Calculated properties

## In2BC2 (I4/mmm)
PET-OMat-S (machine-learned potential) results
bulk modulus: 90 GPa

## As3 Ga3 In2 N2 (Imm2, No. 44)
r2SCAN meta-GGA results
remark: without LO-TO splitting
top optical phonon: 460 cm⁻¹